Computed values

bare (111)-oriented Ir, gain peak (mostly the antisymmetric deformation of CH3 bonded to Ir) in the infrared difference spectrum (after less before, reacting groups only, field normal to the surface, 20 cm-1 line width) of the step Pt(MeCp)Me3 → Pt(MeCp)Me2* + Me*, in-plane cell area of 1.0 nm² by r²SCAN+rVV10 (remark: such values missed their lab check in r2SCAN+rVV10; other bonds also changed, which the equation doesn't show; the product may have lower forms) -> band position (harmonic approximation) 1417 1/cm
hydroxylated α-Al2O3(0001) (15.3 bridging OH/nm²), band of the bend of OH bonded to two Al and Ru (the lower in wavenumber of 2 such; one mode per cell) at the reacting site after the step Ru(chd)(CO)3 → Ru(chd)(CO)2* + CO (chd = 1,3-cyclohexadiene), in-plane cell area of 1.4 nm² by PBEsol (remark: such values missed their lab check in r2SCAN+rVV10; the product may have lower forms) -> band position (harmonic approximation) 825 1/cm
(101)-oriented alpha-cristobalite SiO2 with 4.9 Q3 Si-OH surface sites per nm², band of the bend of CH bonded to two C and Ru (mixed with the Si-O stretch of OH bonded to Ru and Si; the 5th highest in wavenumber of 5 such; 7 modes per cell) at the reacting site before the step O-Ru(C5H5)* + HCOOH → O-Ru(O2CH)* + CpH (earlier: RuCp2 binds at O-H and loses Cp as CpH), in-plane cell area of 1.6 nm² by PBEsol (remark: such values missed their lab check in r2SCAN+rVV10) -> harmonic freq. (intensity-weighted avg.) 828 1/cm
diamond-cubic Ge (Fd-3m, No. 227), As(Ge)-H(i), at the measured lattice, charge 0, C3v symmetry, local vibrational mode: the highest of 2, mainly a stretch of Ge-H by PBEsol (remark: the cell may be too small) -> harmonic wavenumber for a supercell of 64 lattice sites with single-k-point sampling 1603 1/cm
β-Si3N4(0001) surface terminated with 6.0 NH2 and 6.0 NH per nm², band of the symmetric N-H stretch of NH2 bonded to Hf (3 modes per cell) at the reacting site before the step N-H* + N-Hf(NH2)3* → (N)2Hf(NH2)2* + NH3 (earlier: HfCl4 binds at N-H and loses Cl as HCl, then NH3 replaces the grafted group's Cl with NH2, releasing HCl (three times)), in-plane cell area of 1.5 nm² by r²SCAN+rVV10 (remark: such values missed their lab check in r2SCAN+rVV10) -> harmonic freq. (intensity-weighted avg.) 3476 1/cm, Morse-corrected vibrational frequency 3317 1/cm, harmonic freq. (deuterated, H → D) 2514 1/cm
hydroxylated monoclinic HfO2(-111), with 2.3 terminal OH and 2.3 bridging OH per nm², band of the bend of OH bonded to two Hf (the lower in wavenumber of 2 such; 2 modes per cell) at the reacting site before the step O-H* + SiCl4 → O-SiCl3* + HCl, 1.3 nm² cell by rev-vdW-DF2 (remark: such values missed their lab check in r2SCAN+rVV10) -> harmonic freq. (intensity-weighted avg.) 939 1/cm
wurtzite AlN (P6_3mc, No. 186), Be(Al)-C(N), charge +4, C1 symmetry, local vibrational mode: the 2nd highest of 3, shared by the defect's Be and C by HSE06 at r²SCAN's lattice -> harmonic wavenumber for a supercell of 72 lattice sites with single-k-point sampling 1110 1/cm
hydroxylated hexagonal La2O3(0001) surface with 10.0 OH/nm², band of the O-H stretch of OH bonded to three La (one mode per cell) at the reacting site after the step O-H* + O-HfCl3* → (O)2HfCl2* + HCl (earlier: HfCl4 binds at O-H and loses Cl as HCl), in-plane cell area of 1.2 nm² by r²SCAN+rVV10 (remark: such values missed their lab check in r2SCAN+rVV10; one of several forms of this termination; the product may have lower forms) -> band position (harmonic approximation) 3805 1/cm, Morse-corrected vibrational frequency 3619 1/cm, harmonic freq. (deuterated, H → D) 2770 1/cm
monoclinic ZrO2 (P21/c), C on O's site next to Hf on Zr's site, charge +4, at a 3-fold site of O, C1 symmetry, local vibrational mode: the 2nd highest of 3, an asymmetric O-C-O stretch by PBEsol at r²SCAN's lattice (remark: its lab check passed, but had no case like this; the structure may be metastable in r2SCAN) -> harmonic wavenumber ν̃ 1187 1/cm
hexagonal GeO2, Al(Ge)-H(i), charge 0, C1 symmetry, local vibrational mode: the highest of 6, mainly a stretch of O-H by RPBE at r²SCAN's lattice -> harmonic wavenumber ν̃ 3375 1/cm
zincblende InP (F-43m, No. 216), P(i) defect, charge 0, Cs symmetry, local vibrational mode: the 3rd highest of 3 found about its light atoms, mostly of atoms other than the defect's P, in a phonon gap by HSE06 at r²SCAN's lattice (remark: its lab check passed, but had no case like this) -> harmonic wavenumber for a supercell of 64 lattice sites with single-k-point sampling 255 1/cm
bare (111)-oriented Rh, band of the skeletal bend at CH bonded to two C and Ru (mixed with the antisymmetric Ru-C stretch of CH bonded to two C and Ru; the lower in wavenumber of 2 such; 2 modes per cell) at the reacting site after the step RuCp2 → Ru(C5H5)* + C5H5*, in-plane cell area of 1.0 nm² by r²SCAN+rVV10 (remark: such values missed their lab check in r2SCAN+rVV10; the product may have lower forms) -> harmonic freq. (intensity-weighted avg.) 574 1/cm, harmonic freq. (deuterated, H → D) 504 1/cm
hexagonal GaN, B(Ga)-Sc(Ga), charge +1, Cs symmetry, local vibrational mode: the highest of 8, mainly a stretch of N-B by r2SCAN -> harmonic wavenumber ν̃ 1005 1/cm, harmonic wavenumber ν̃ after ¹¹B → ¹⁰B isotope substitution of the defect boron atom 1038 1/cm, harmonic wavenumber after ¹⁴N → ¹⁵N isotope substitution at an N site 1.49 Å from the defect B atom 997 1/cm
mixed adlayer of H2S, SH and H on sphalerite-structure ZnS(110), formed by adsorbing one molecule per top-layer Zn and dissociating a third of the molecules, band of the S-H stretch of weakly hydrogen-bonded SH2 bonded to Zn (the highest in wavenumber of 3 such; one mode per cell) at the reacting site before the step S-H* + SiMe3(NMe2) → S-SiMe3* + HNMe2, in-plane cell area of 1.2 nm² by rev-vdW-DF2 -> band position (harmonic approximation) 2323 1/cm
H–Si(100)(2×1) with one Si–H bond per dimer atom, band of the symmetric C-H stretch of CH3 bonded to O (3 modes per cell) at the reacting site after the step Si-H* + Hf(OMe)4 → Si-Hf(OMe)3* + MeOH, in-plane cell area of 1.2 nm² by PBEsol (remark: the product may have lower forms) -> harmonic freq. (intensity-weighted avg.) 2908 1/cm
clean β-Ga2O3(010) surface, band of the antisymmetric deformation of CH3 bonded to Si (mixed with the umbrella of CH3 bonded to N; 6 modes per cell) at the reacting site after the step SiMe3(NMe2) → SiMe3* + NMe2*, in-plane cell area of 1.4 nm² by r²SCAN+rVV10 (remark: such values missed their lab check in r2SCAN+rVV10; the product may have lower forms) -> harmonic freq. (intensity-weighted avg.) 1454 1/cm, harmonic freq. (deuterated, H → D) 1049 1/cm
H/Si0.25Ge0.75(001)-(2×1) (covered except at the reacting site), band of the rock of BH2 bonded to two Si (mixed with the twist of BH2 bonded to two Si; one mode per cell) at the reacting site after the step B2H6(g) → BH3* + BH3(g) (at the two atoms of one dimer (bare Si and bare Si)), in-plane cell area of 2.5 nm² by PBEsol (remark: the product may have lower forms) -> band position (harmonic approximation) 538 1/cm
zincblende CSi, V(C)-H(i), 3C polytype, charge 0, C2v symmetry, local vibrational mode: the highest of 2, an asymmetric Si-H-Si stretch by HSE06 at r²SCAN's lattice (remark: rough, as the stretch pulls hard on its neighbours) -> harmonic wavenumber ν̃ 1192 1/cm
HfO4Zr (Pc, No. 7), N(O)-Y(Hf), polar orthorhombic phase, Hf and Zr in alternate (001) planes, charge +3, at a 3-fold site of O, C1 symmetry, local vibrational mode: the highest of 2 by HSE06 at r²SCAN's lattice (remark: its lab check passed, but had no case like this) -> harmonic wavenumber ν̃ 1220 1/cm
cubic O3Y2, N(O)-Si(Y), charge 0, C1 symmetry, local vibrational mode: the 2nd highest of 4, mainly a stretch of O-Si by HSE06 at r²SCAN's lattice (remark: its lab check passed, but had no case like this) -> harmonic wavenumber ν̃ 715 1/cm
bare (110)-oriented Mo, band of the wag of H bonded to Mo and Si (one mode per cell) at the reacting site before the step Cl* + SiH3* → SiH3Cl (earlier: SiH3Cl dissociates at its bond to Cl), in-plane cell area of 1.1 nm² by rev-vdW-DF2 (remark: such values missed their lab check in r2SCAN+rVV10) -> band position (harmonic approximation) 349 1/cm
rhombohedral AlLaO3, N(O)-N(O), charge +4, C1 symmetry, local vibrational mode: the only one, mainly a stretch of N-N by PBEsol at r²SCAN's lattice (remark: its lab check passed, but had no case like this; the structure may be metastable in r2SCAN) -> harmonic wavenumber ν̃ 2154 1/cm
a-InGaZnO4 with 6.9 surface OH sites per nm², band of the bend of OH bonded to two Zn (the higher in wavenumber of 2 such; one mode per cell) at the reacting site after the step O-H* + Si(OEt)4 → O-Si(OEt)3* + EtOH, in-plane cell area of 1.2 nm² by r²SCAN+rVV10 (remark: such values missed their lab check in r2SCAN+rVV10; one small patch, and a learned potential made the glass; the product may have lower forms) -> band position (harmonic approximation) 919 1/cm, harmonic freq. (deuterated, H → D) 671 1/cm
cubic O3Sc2, F(O)-H(i), charge -1, C1 symmetry, local vibrational mode: the highest of 3 by RPBE at r²SCAN's lattice -> harmonic wavenumber for a supercell of 80 lattice sites with single-k-point sampling 1404 1/cm
Si0.5Ge0.5(100)-(2×1):H (one H bonded to each dimer atom), band of the antisymmetric deformation of CH3 bonded to N (the higher in wavenumber of 2 such; 3 modes per cell) at the reacting site after the step Si-H* + Hf(NEtMe)4 → Si-Hf(NEtMe)3* + HNEtMe, in-plane cell area of 1.2 nm² by r²SCAN+rVV10 (remark: one random arrangement of the alloy; the product may have lower forms) -> harmonic freq. (intensity-weighted avg.) 1497 1/cm, harmonic freq. (deuterated, H → D) 1072 1/cm
cubic AsGa, B(Ga)-V(As), charge +1, Cs symmetry, local vibrational mode: the 3rd highest of 3 by HSE06 at r²SCAN's lattice -> harmonic wavenumber for a supercell of 64 lattice sites with single-k-point sampling 368 1/cm